Relaxed structures from a DFT study of the reaction Mg-O-H* + GaMe3 → Mg-O-GaMe2* + CH4 (next cycle's ligand exchange; following O-H* + MgCp2 → O-Mg(C5H5)* + CpH and then O-Mg(C5H5)* + H2O → O-Mg(OH)* + CpH; the grafted Mg is bonded to two O and one OH of the surface) on α-cristobalite SiO2(101) with 4.9 single silanols per nm²

They can include metastable forms, forms that only their symmetry keeps from distorting, and reference structures, such as a clean host or a free molecule. Many lattices were held, and may come from another functional. Learned potentials proposed many of the starting structures, and made any amorphous part.

A slab (2 C, 1 Ga, 21 H, 1 Mg, 65 O and 32 Si atoms), relaxed in r2SCAN+rVV10 with the first 40 atoms held:
122
Lattice="12.8567 0 0 -2.0524 12.6918 0 0 0 27.5" pbc="T T F"
H 7.08 2.814 6
H 3.353 5.987 6
H -0.375 9.16 6
H 8.755 12.333 6
H 1.73 0.184 6.474
H 10.859 3.357 6.474
H 7.132 6.53 6.474
H 3.405 9.703 6.474
O 5.86 1.102 7.332
O 2.133 4.275 7.332
O 11.262 7.448 7.332
O 7.535 10.621 7.332
Si 6.589 2.542 7.355
Si 2.862 5.715 7.355
Si -0.866 8.888 7.355
Si 8.264 12.061 7.355
Si 2.254 0.295 7.843
O 9.267 0.518 7.773
Si 11.383 3.467 7.843
O 5.539 3.691 7.773
Si 7.656 6.64 7.843
O 1.812 6.864 7.773
Si 3.929 9.813 7.843
O 10.941 10.037 7.773
O 0 2.816 7.898
O 9.129 5.989 7.898
O 5.402 9.162 7.898
O 1.675 12.335 7.898
Si 5.232 0.017 8.345
O 2.383 1.84 8.29
Si 1.505 3.19 8.345
O 11.512 5.013 8.29
Si 10.634 6.363 8.345
O 7.785 8.186 8.29
Si 6.907 9.536 8.345
O 4.058 11.358 8.29
O 7.806 2.577 8.414
O 4.078 5.75 8.414
O 0.351 8.923 8.414
O 9.481 12.096 8.414
Si 9.108 1.72 8.842
O 10.404 2.681 8.865
Si 5.381 4.894 8.853
O 6.68 5.854 8.862
Si 1.65 8.066 8.857
O 2.955 9.019 8.863
Si 10.782 11.236 8.856
O -0.777 12.197 8.862
O 5.292 0.646 9.826
O 1.51 3.818 9.832
O 10.629 6.999 9.829
O 6.868 10.2 9.823
O 8.934 1.114 10.331
O 10.596 10.647 10.348
O 5.225 4.321 10.354
O 1.453 7.492 10.353
Si 4.464 0.482 11.193
O 1.625 11.773 11.222
O -0.071 2.253 11.251
Si 0.807 3.619 11.269
O 9.06 5.456 11.283
Si 9.925 6.829 11.264
O 5.391 8.586 11.271
Si 6.192 9.989 11.27
O 3.539 1.777 11.412
O -0.163 4.884 11.559
O 8.954 8.084 11.564
O 5.171 11.206 11.635
Si 9.355 1.417 11.862
Si 5.602 4.576 11.909
Si 1.882 7.78 11.894
Si 11.058 10.915 11.884
O 9.461 2.999 12.142
O 5.724 6.154 12.241
O 3.34 7.146 12.192
O 2.011 9.347 12.204
O -0.351 10.308 12.196
O -1.723 12.501 12.171
O 10.789 0.802 12.251
O 7.066 3.972 12.28
O 5.585 0.497 12.423
Si 12.36 1.171 12.39
O 1.925 3.576 12.435
Si 8.628 4.357 12.394
O 11.07 6.806 12.407
Si 4.887 7.526 12.403
O 7.36 10.029 12.388
Si 1.203 10.744 12.457
Si 3.288 2.727 12.736
Si -0.429 5.978 12.724
Si 8.701 9.188 12.726
Si 4.932 12.372 12.719
O 8.208 0.724 12.786
O 4.513 3.818 12.819
O 0.806 7.012 12.838
O 9.962 10.186 12.838
O 1.561 11.402 13.84
O -0.181 1.796 13.862
O 8.949 4.916 13.893
O 5.132 8.19 13.871
O 3.199 1.824 14.03
H 0.745 1.713 14.141
H 9.891 4.946 14.129
O -0.777 5.214 14.127
O 8.338 8.454 14.138
H 6.053 8.225 14.169
O 4.615 11.816 14.229
Mg 4.466 0.326 14.312
H -0.326 4.378 14.296
H 4.503 10.862 14.332
H 8.868 7.694 14.399
H 6.555 5.229 14.968
H 8.854 1.54 15.053
H 4.586 2.223 15.361
O 5.369 1.657 15.51
Ga 6.802 2.841 15.734
H 5.036 4.687 15.712
C 6.124 4.658 15.792
C 8.463 1.896 16.007
H 9.209 2.544 16.47
H 8.289 1.024 16.641
H 6.428 5.143 16.723

A slab (2 C, 1 Ga, 21 H, 1 Mg, 65 O and 32 Si atoms), relaxed in r2SCAN+rVV10 with the first 40 atoms held:
122
Lattice="12.8567 0 0 -2.0524 12.6918 0 0 0 27.5" pbc="T T F"
H 7.08 2.814 6
H 3.353 5.987 6
H -0.375 9.16 6
H 8.755 12.333 6
H 1.73 0.184 6.474
H 10.859 3.357 6.474
H 7.132 6.53 6.474
H 3.405 9.703 6.474
O 5.86 1.102 7.332
O 2.133 4.275 7.332
O 11.262 7.448 7.332
O 7.535 10.621 7.332
Si 6.589 2.542 7.355
Si 2.862 5.715 7.355
Si -0.866 8.888 7.355
Si 8.264 12.061 7.355
Si 2.254 0.295 7.843
O 9.267 0.518 7.773
Si 11.383 3.467 7.843
O 5.539 3.691 7.773
Si 7.656 6.64 7.843
O 1.812 6.864 7.773
Si 3.929 9.813 7.843
O 10.941 10.037 7.773
O 0 2.816 7.898
O 9.129 5.989 7.898
O 5.402 9.162 7.898
O 1.675 12.335 7.898
Si 5.232 0.017 8.345
O 2.383 1.84 8.29
Si 1.505 3.19 8.345
O 11.512 5.013 8.29
Si 10.634 6.363 8.345
O 7.785 8.186 8.29
Si 6.907 9.536 8.345
O 4.058 11.358 8.29
O 7.806 2.577 8.414
O 4.078 5.75 8.414
O 0.351 8.923 8.414
O 9.481 12.096 8.414
Si 9.108 1.72 8.844
Si 5.379 4.894 8.849
O 10.404 2.68 8.864
O 6.679 5.853 8.865
Si 1.647 8.066 8.853
O 2.958 9.014 8.866
Si 10.784 11.237 8.856
O -0.775 12.198 8.861
O 5.309 0.651 9.823
O 1.529 3.815 9.833
O 10.617 6.994 9.832
O 6.874 10.176 9.834
O 8.931 1.114 10.332
O 5.203 4.317 10.346
O 1.418 7.492 10.342
O 10.618 10.656 10.353
Si 4.502 0.454 11.196
O -0.049 2.236 11.231
O 1.704 11.722 11.21
Si 0.832 3.599 11.27
O 9.075 5.459 11.318
Si 9.945 6.831 11.289
O 5.439 8.576 11.35
Si 6.247 9.977 11.303
O 3.548 1.722 11.434
O -0.135 4.858 11.572
O 8.987 8.089 11.61
O 5.216 11.191 11.657
Si 9.378 1.413 11.857
Si 5.609 4.533 11.895
Si 1.887 7.741 11.873
Si -1.747 10.921 11.882
O 9.491 2.993 12.139
O 3.347 7.064 12.084
O 10.814 0.781 12.215
O 7.074 3.916 12.217
O 2.056 9.298 12.224
O -0.295 10.308 12.172
O -1.672 12.507 12.177
O 5.729 6.106 12.273
O 5.626 0.485 12.421
Si 12.379 1.161 12.373
O 1.946 3.533 12.44
Si 8.626 4.335 12.392
O 11.114 6.787 12.402
Si 4.874 7.471 12.383
O 7.421 10.027 12.404
Si 1.262 10.711 12.452
Si -0.402 5.948 12.741
Si 4.974 12.367 12.728
O 8.242 0.723 12.799
Si 3.306 2.684 12.751
O 4.531 3.777 12.819
O 0.842 6.977 12.849
Si 8.774 9.203 12.779
O 10.031 10.204 12.851
O -0.199 1.807 13.846
O 1.631 11.374 13.831
O 8.838 4.849 13.919
O 5.083 8.143 13.866
O 3.237 1.798 14.056
O -0.725 5.187 14.147
H 0.715 1.713 14.156
H 9.737 5.097 14.178
O 8.605 8.527 14.241
O 4.655 11.81 14.239
Mg 4.514 0.314 14.307
H -0.376 4.293 14.252
H 4.509 10.859 14.318
H 7.747 8.129 14.421
H 4.706 7.66 14.608
H 6.159 5.01 14.888
H 9.35 2.162 15.112
H 4.705 2.231 15.356
O 5.478 1.643 15.463
H 8.465 0.72 15.666
Ga 6.964 2.765 15.679
C 8.621 1.785 15.833
C 6.307 4.582 15.883
H 5.353 4.592 16.416
H 7.034 5.201 16.411
H 9.035 1.941 16.833

A slab (2 C, 1 Ga, 21 H, 1 Mg, 65 O and 32 Si atoms), relaxed in r2SCAN+rVV10 with the first 40 atoms held:
122
Lattice="12.8567 0 0 -2.0524 12.6918 0 0 0 27.5" pbc="T T F"
H 7.08 2.814 6
H 3.353 5.987 6
H -0.375 9.16 6
H 8.755 12.333 6
H 1.73 0.184 6.474
H 10.859 3.357 6.474
H 7.132 6.53 6.474
H 3.405 9.703 6.474
O 5.86 1.102 7.332
O 2.133 4.275 7.332
O 11.262 7.448 7.332
O 7.535 10.621 7.332
Si 6.589 2.542 7.355
Si 2.862 5.715 7.355
Si -0.866 8.888 7.355
Si 8.264 12.061 7.355
Si 2.254 0.294 7.843
O 9.266 0.518 7.774
Si 11.383 3.467 7.843
O 5.539 3.691 7.774
Si 7.656 6.64 7.843
O 1.812 6.864 7.774
Si 3.929 9.813 7.843
O 10.942 10.037 7.774
O 0 2.816 7.898
O 9.129 5.989 7.898
O 5.402 9.162 7.898
O 1.675 12.335 7.898
Si 5.232 0.017 8.345
O 2.383 1.84 8.29
Si 1.505 3.19 8.345
O 11.512 5.013 8.29
Si 10.634 6.363 8.345
O 7.785 8.186 8.29
Si 6.907 9.536 8.345
O 4.058 11.358 8.29
O 7.806 2.577 8.414
O 4.078 5.75 8.414
O 0.351 8.923 8.414
O 9.48 12.096 8.414
Si 9.111 1.722 8.848
O 10.407 2.68 8.867
Si 5.379 4.896 8.855
O 6.681 5.851 8.864
Si 1.649 8.064 8.854
O 2.954 9.02 8.865
Si 10.779 11.235 8.856
O -0.776 12.194 8.864
O 5.237 0.636 9.85
O 1.508 3.838 9.817
O 10.641 7.005 9.825
O 6.939 10.182 9.821
O 8.941 1.14 10.348
O 1.453 7.463 10.339
O 10.568 10.65 10.345
O 5.208 4.339 10.363
O 0.025 2.194 11.244
O 9.14 5.38 11.247
O 5.431 8.521 11.201
Si 6.243 9.918 11.241
O 1.628 11.714 11.237
Si 4.48 0.416 11.261
Si 0.819 3.61 11.254
Si 9.952 6.785 11.261
O 3.559 1.679 11.635
O -0.203 4.826 11.564
O 8.943 8.006 11.582
O 5.216 11.138 11.55
Si 9.399 1.388 11.882
Si 5.637 4.569 11.909
Si 1.897 7.724 11.877
Si 11.047 10.868 11.882
O 3.371 7.11 12.148
O -0.366 10.219 12.137
O 10.849 0.783 12.215
O 9.477 2.954 12.245
O 7.102 3.954 12.216
O 2.017 9.289 12.202
O -1.691 12.443 12.216
O 5.761 6.139 12.283
Si 12.42 1.138 12.396
O 1.973 3.648 12.376
Si 8.657 4.337 12.395
O 11.099 6.793 12.4
Si 4.91 7.508 12.368
O 7.365 9.958 12.401
Si 1.172 10.664 12.437
O 5.645 0.35 12.451
Si -0.423 5.934 12.729
Si 8.708 9.112 12.745
Si 5.016 12.271 12.661
O 8.285 0.611 12.787
Si 3.289 2.801 12.806
O 4.573 3.8 12.841
O 0.843 6.933 12.823
O 9.957 10.127 12.833
O 5.146 8.263 13.803
O 1.474 11.297 13.845
O -0.145 1.795 13.855
O 8.929 4.995 13.862
O -0.779 5.197 14.14
O 4.686 11.565 14.135
H 0.775 1.758 14.168
O 2.976 2.147 14.227
H 9.854 4.981 14.156
H 6.043 8.183 14.161
O 8.349 8.381 14.156
H 4.867 10.614 14.212
H -0.326 4.371 14.345
H 8.774 7.537 14.349
Mg 2.803 12.425 14.484
H 3.823 1.873 14.839
H 8.743 2.418 15.246
H 6.19 5.071 15.21
O 4.984 1.351 15.396
Ga 6.248 2.592 15.733
H 4.564 4.518 15.672
H 8.13 0.832 15.758
C 8.067 1.906 15.937
C 5.628 4.433 15.898
H 8.428 2.113 16.95
H 5.808 4.806 16.911

A slab (2 C, 1 Ga, 21 H, 1 Mg, 65 O and 32 Si atoms), relaxed in r2SCAN+rVV10 with the first 40 atoms held:
122
Lattice="12.8567 0 0 -2.0524 12.6918 0 0 0 27.5" pbc="T T F"
H 7.08 2.814 6
H 3.353 5.987 6
H -0.375 9.16 6
H 8.755 12.333 6
H 1.73 0.184 6.474
H 10.859 3.357 6.474
H 7.132 6.53 6.474
H 3.405 9.703 6.474
O 5.86 1.102 7.332
O 2.133 4.275 7.332
O 11.262 7.448 7.332
O 7.535 10.621 7.332
Si 6.589 2.542 7.355
Si 2.862 5.715 7.355
Si -0.866 8.888 7.355
Si 8.264 12.061 7.355
Si 2.254 0.295 7.843
O 9.267 0.518 7.773
Si 11.383 3.467 7.843
O 5.539 3.691 7.773
Si 7.656 6.64 7.843
O 1.812 6.864 7.773
Si 3.929 9.813 7.843
O 10.941 10.037 7.773
O 0 2.816 7.898
O 9.129 5.989 7.898
O 5.402 9.162 7.898
O 1.675 12.335 7.898
Si 5.232 0.017 8.345
O 2.383 1.84 8.29
Si 1.505 3.19 8.345
O 11.512 5.013 8.29
Si 10.634 6.363 8.345
O 7.785 8.186 8.29
Si 6.907 9.536 8.345
O 4.058 11.358 8.29
O 7.806 2.577 8.414
O 4.078 5.75 8.414
O 0.351 8.923 8.414
O 9.481 12.096 8.414
Si 9.111 1.722 8.847
O 10.407 2.68 8.866
Si 5.38 4.896 8.854
O 6.681 5.851 8.864
Si 1.65 8.064 8.854
O 2.954 9.02 8.864
Si 10.779 11.235 8.856
O -0.776 12.194 8.863
O 1.508 3.838 9.817
O 10.641 7.004 9.825
O 6.939 10.182 9.821
O 5.237 0.634 9.85
O 8.941 1.141 10.348
O 1.452 7.462 10.337
O 10.567 10.651 10.345
O 5.209 4.338 10.362
O 0.028 2.189 11.242
O 9.141 5.378 11.25
O 5.435 8.519 11.2
Si 6.243 9.916 11.241
O 1.629 11.711 11.236
Si 4.48 0.414 11.261
Si 0.819 3.607 11.253
Si 9.953 6.783 11.262
O 3.557 1.676 11.636
O -0.205 4.82 11.563
O 8.943 8.003 11.585
O 5.214 11.134 11.552
Si 9.4 1.388 11.882
Si 5.637 4.567 11.909
Si 1.898 7.72 11.876
Si 11.047 10.866 11.882
O 3.373 7.108 12.145
O -0.366 10.216 12.133
O 10.85 0.782 12.214
O 9.478 2.953 12.248
O 7.102 3.952 12.215
O 2.017 9.285 12.201
O -1.69 12.44 12.219
O 5.762 6.137 12.285
Si 12.421 1.136 12.396
O 1.974 3.648 12.375
Si 8.657 4.335 12.397
O 11.102 6.791 12.4
Si 4.912 7.506 12.367
O 7.367 9.958 12.4
Si 1.172 10.661 12.435
O 5.645 0.348 12.451
Si -0.422 5.929 12.728
Si 8.709 9.112 12.746
Si 5.017 12.269 12.661
O 8.286 0.609 12.785
Si 3.288 2.799 12.806
O 4.574 3.798 12.839
O 0.846 6.927 12.821
O 9.959 10.125 12.834
O 5.147 8.263 13.801
O 1.472 11.294 13.843
O -0.143 1.798 13.852
O 8.926 4.993 13.865
O -0.777 5.193 14.139
O 4.686 11.565 14.135
H 0.777 1.76 14.165
O 2.975 2.147 14.227
H 9.85 4.974 14.163
H 6.045 8.183 14.159
O 8.349 8.383 14.158
H 4.869 10.614 14.214
H -0.329 4.362 14.339
H 8.772 7.538 14.35
Mg 2.801 12.421 14.479
H 3.826 1.867 14.84
H 8.713 2.339 15.165
H 6.186 5.073 15.227
O 4.98 1.345 15.392
Ga 6.243 2.587 15.729
H 4.555 4.506 15.653
H 8.109 0.817 15.847
C 8.063 1.904 15.929
C 5.614 4.425 15.898
H 8.467 2.201 16.901
H 5.772 4.789 16.917
